Simulation summary

Mg₂SiO₄ in I4̄2d by hybrid DFT (HSE06) -> formation energy from the elements -2.88 eV/atom; vs lab value: Mg2SiO4 (Pnma): formation enthalpy -2174 kJ/mol (298 K)
Li₂Rh₂PdZn in P6̄m2 by DFT (r2SCAN) -> formation energy from the elements -0.28 eV/atom
Li₂ZnGe in F4̄3m by DFT (r2SCAN) -> clamped-ion dielectric permittivity ε(∞) 21.65, lowest optical phonon frequency ω_opt(Γ) 171 cm^-1, highest optical phonon frequency for q → 0 including the nonanalytic term 376 cm^-1
PtS in P4₂/mmc by hybrid DFT (HSE06) -> calculated VBM–CBM gap 1.65 eV; vs lab value: band gap 0.64 eV (thermal gap)